First-principles data

| Crystal | Space group | Case | Method | Remark | Result |
|---|---|---|---|---|---|
| BN | F-43m | Cu on B's site, charge -1, spin 1/2, about Cs symmetry, nucleus: B with 4 N at 1.51 to 1.59 Å, 2.57 Å from the atom with the most spin, mean of 2 alike | PBEsol on HSE06 geometries | - | isotropic ¹¹B hyperfine coupling constant -1.97 MHz; b(¹¹B) (A∥ = a + 2b) 0.96 MHz; ¹¹B nuclear quadrupole coupling eQV_zz/h -0.54 MHz; net spin within the atom's Voronoi cell 0.004 electrons |
| wurtzite AlN | No. 186 | boron–yttrium defect pair (B_Al–Y_Al), charge -1, spin 1/2, about Cs symmetry, nucleus: B with 3 N at 1.52 to 1.59 Å and 2 Al at 2.38 to 2.39 Å, part of the defect and with the most spin | DD-PBE0 on HSE06 geometries | - | isotropic ¹¹B hyperfine coupling constant 81.7 MHz; b(¹¹B) (A∥ = a + 2b) 30.9 MHz; ¹¹B nuclear quadrupole coupling eQV_zz/h -0.39 MHz; net spin within the atom's Voronoi cell 0.430 electrons |
| C | Fd-3m | Al on C's site next to B on C's site, charge +1, spin 1/2, about Cs symmetry, nucleus: B with 3 C at 1.53 Å and 1 Al at 1.92 Å, part of the defect, 3.13 Å from the atom with the most spin | DD-PBE0 on HSE06 geometries | probably depends on the cell's size | isotropic ¹¹B hyperfine coupling constant -3.74 MHz; b(¹¹B) (A∥ = a + 2b) 0.85 MHz; ¹¹B nuclear quadrupole coupling eQV_zz/h 4.32 MHz; net spin within the atom's Voronoi cell 0.004 electrons |
| Si2N2O | Cmc21 | B on Si's site next to N on O's site, charge 0, spin 1, about C1 symmetry, nucleus: B with 4 N at 1.55 to 1.59 Å, part of the defect, 1.59 Å from the atom with the most spin | DFT-HSE06 | in a test radical the isotropic part was over 25% off the all-electron value | isotropic ¹¹B hyperfine coupling constant -15.3 MHz; b(¹¹B) (A∥ = a + 2b) 2.39 MHz |